Crystal & Space group & Method & VB1–VB2 splitting [eV] \\
\hline
cubic double perovskite Sr$_2$MgTeO$_6$ & Fm$\bar{3}$m & DFT-r2SCAN & 0.00 \\
Mg2CdSb2 & P3m1 & r²SCAN+rVV10 & 0.00 \\
beryllium hypophosphite (Be(H$_2$PO$_2$)$_2$) & P4$_1$2$_1$2 & r²SCAN+rVV10 & 0.00 \\
Li$_2$Be$_2$O$_3$ & C2/c & DFT-r2SCAN & 0.08 \\
CsAg(NO$_3$)$_2$ & C2/m & DFT-r2SCAN & 0.00 \\
C$_{10}$H$_{24}$ClGaN$_2$O$_2$ & P$\bar{1}$ & r²SCAN+rVV10 & 0.04 \\
CsPm3F10 & Fm-3m & DFT-r2SCAN & 0.00 \\
NaInGeSe$_4$ & I$\bar{4}$ & r²SCAN+rVV10 & 0.14 \\